Simulation summary

optB88-vdW predicts that Au substituting for W in WAlO4 (space group C2/m) (1 in 6) has a M_tot per cell of 1 μ_B and a maximum local spin moment of 0.479 μ_B.
r2SCAN+rVV10 gives Pb substituting for Na in NaMgLaWO6 (space group C2/m) (1 in 4) a M_tot per cell of 1 μ_B and a maximum local spin moment of 0.184 μ_B.
LDA gives Se substituting for Br in demicheleite-(Br) (BiSBr) (space group Pnma) (1 in 8) a M_tot per cell of 1 μ_B and a maximum local spin moment of 0.699 μ_B.
SOGGA gives a neutral O vacancy defect (site 3 of 4) in Gd₂Si₂O₇ (gadolinium pyrosilicate) (space group P2₁/c) (44-atom cell) a M_tot per cell of 56 μ_B and a maximum local spin moment of 6.786 μ_B.
rMS-RPBEl gives a F-for-O substitution (next to 1 Ga and 2 Ta) in GaTaO₄ (gallium tantalate) (space group Cmmm) (1 in 16) a M_tot per cell of 1 μ_B and a maximum local spin moment of 0.325 μ_B.
r²SCAN gives neutral Cu on the Fe site in FeCuO₃ (space group R-3) (40-atom cell) (remark: not the ground state; doubtful) a M_tot per cell of 19 μ_B.
rVV10 predicts that a Mn-for-Sb substitution (site 4 of 4) in Sb₄Te₃ (space group C2/m) (1 in 24) (remark: doubtful: the moment doesn't fit the electron count, so bands are partly filled on this k-mesh) has a M_tot per cell of 4.222 μ_B and a maximum local spin moment of 4.153 μ_B.
PBEsol gives a vanadium-for-In substitution (4-fold site) in tetragonal indium monotelluride (1 in 16) a M_tot per cell of 2 μ_B and a maximum local spin moment of 1.916 μ_B.
PBEsol gives a neutral O vacancy defect (next to 1 Mg and 2 Ti) in SrMg₂Ti₂O₇ (space group Imm2) (24-atom cell) (remark: doubtful: the moment doesn't fit the electron count, so bands are partly filled on this k-mesh) a M_tot per cell of 1.875 μ_B and a maximum local spin moment of 0.296 μ_B.
r2SCAN+D3(BJ) predicts that Ge substituting for N (next to 1 C) in CuC2N3 (space group Cmcm) (1 in 24) has a M_tot per cell of 1 μ_B and a maximum local spin moment of 0.096 μ_B.
TM gives a neutral Cr vacancy defect (site 2 of 2) in CaCr₂HfO₆ (space group R3) (40-atom cell) a M_tot per cell of 0.000 μ_B and a maximum local spin moment of 2.664 μ_B.
PBEsol gives a neutral Ti vacancy defect in MgTiO₃ (magnesium titanate) (space group P-1) (30-atom cell) a M_tot per cell of 4 μ_B.
PBEsol predicts that a N-for-O substitution in ScOF (scandium oxyfluoride) (space group Pnma) (1 in 16) has a M_tot per cell of 1 μ_B and a maximum local spin moment of 0.691 μ_B.
PBEsol gives Mn substituting for Co in TlCoB2O6 (space group R-3) (1 in 4) (remark: doubtful: the cells may be in different spin or electronic states, so their differences needn't come from the stated change) a M_tot per cell of 14 μ_B and a maximum local spin moment of 2.834 μ_B.
LDA predicts that a Sc-for-Zr substitution in ZrMo₂O₈ (zirconium molybdate) (space group C2/m) (1 in 4) has a M_tot per cell of 0.975 μ_B and a maximum local spin moment of 0.065 μ_B.
r2SCAN+SOC gives a Fe-for-Pt substitution in Li₂PtH₆ (lithium hexahydridoplatinate(IV)) (space group Fm-3m) (1 in 8) a M_tot per cell of 1.999 μ_B, a maximum local spin moment of 2.139 μ_B and a maximum magnitude of the site-projected orbital moment of 0.710 μ_B.
HSE06 gives an As-for-Se substitution in ScAuSnS₂Se (space group Cmcm) (1 in 6) (remark: doubtful) a M_tot per cell of 0.250 μ_B and a maximum local spin moment of 0.061 μ_B.
PBEsol+U+SOC predicts that a N-for-O substitution (6-fold site) in Na₄NpO₅ (space group I4/m) (1 in 15) (remark: doubtful: the moment doesn't fit the electron count, so bands are partly filled on this k-mesh) has a M_tot per cell of 3.066 μ_B, a maximum local spin moment of 0.934 μ_B and a maximum magnitude of the site-projected orbital moment of 0.833 μ_B.
HSE06 predicts that a neutral Sn vacancy defect in CrSnO₂ (space group P6₃/mmc) (32-atom cell) has a M_tot per cell of 23.72 μ_B and a maximum local spin moment of 2.659 μ_B.
r²SCAN predicts that neutral interstitial H in Mg₆TiO₈ (space group Fm-3m) (30-atom cell) has a M_tot per cell of 1 μ_B and a maximum local spin moment of 0.465 μ_B.
r2SCAN+D3(BJ) gives a neutral Ca vacancy (site 1 of 3) in Ca5MgS6 (space group C2/m) (36-atom cell) (remark: doubtful: the moment doesn't fit the electron count, so bands are partly filled on this k-mesh) a M_tot per cell of 1.01 μ_B and a maximum local spin moment of 0.142 μ_B.
SCAN predicts that Bi substituting for Pb in K2Pb2O3 (space group I213) (1 in 8) (remark: doubtful) has a M_tot per cell of 0.481 μ_B and a maximum local spin moment of 0.102 μ_B.
r2SCAN+rVV10 gives a vanadium-for-Si substitution in tetragonal silicon disulfide (space group I-42d) (1 in 8) a M_tot per cell of 1 μ_B and a maximum local spin moment of 0.977 μ_B.
LDA gives a neutral K vacancy defect in K₂LiSb (space group Cmcm) (32-atom cell) (remark: doubtful: the moment doesn't fit the electron count, so bands are partly filled on this k-mesh) a M_tot per cell of 0.713 μ_B and a maximum local spin moment of 0.211 μ_B.
vdW-DF-C09 gives neutral interstitial Ti in Hf₂TiGeO₈ (space group P2) (36-atom cell) a M_tot per cell of 2 μ_B and a maximum local spin moment of 0.854 μ_B.
r2SCAN+rVV10 predicts that a neutral Mg vacancy defect (site 6 of 6) in anhydrous phase B-type Mg₁₄Ge₅O₂₄ (86-atom cell) has a M_tot per cell of 2 μ_B and a maximum local spin moment of 0.568 μ_B.
r²SCAN predicts that a Ta-for-W substitution (site 1 of 2) in Mn₃WO₆ (space group R-3) (1 in 4) (remark: not the ground state) has a M_tot per cell of 59 μ_B and a maximum local spin moment of 4.447 μ_B.
r2SCAN+D3(BJ) gives a Sb-for-Ge substitution in MgAg₂GeS₄ (space group Pmn2₁) (1 in 4) a M_tot per cell of 1 μ_B and a maximum local spin moment of 0.188 μ_B.
r²SCAN predicts that a neutral Cl interstitial in MnCl4 (space group C2/c) (30-atom cell) has a M_tot per cell of 19 μ_B and a maximum local spin moment of 3.637 μ_B.
r2SCAN+D3(BJ) predicts that a P-for-S substitution (site 2 of 6) in ScAs₃S₆ (space group P2₁/m) (1 in 24) has a M_tot per cell of 1 μ_B and a maximum local spin moment of 0.399 μ_B.
r²SCAN gives neutral interstitial F in LaNiO₆At (space group P312) (27-atom cell) a M_tot per cell of 1 μ_B and a maximum local spin moment of 0.141 μ_B.
PBEsol gives Sc substituting for Hf in HfSnO4 (space group I-4m2) (1 in 5) a M_tot per cell of 0.999 μ_B and a maximum local spin moment of 0.086 μ_B.